According to r2SCAN meta-GGA, Zn6STe5 (P3m1) has a lattice parameter a of 4.237 Å, a unit cell dimension c of 20.87 Å, a mass density of 5.437 g/cc and a mean NN distance of 2.565 Å.
According to PET-MAD-S 1.6 (machine-learned potential), famatinite Cu3SbS4 (+1.6% uniaxial strain parallel to [110]) has an energy relative to the unstrained structure of 1.173 meV/atom and a uniaxial stress σ (positive in tension) of 1.227 GPa.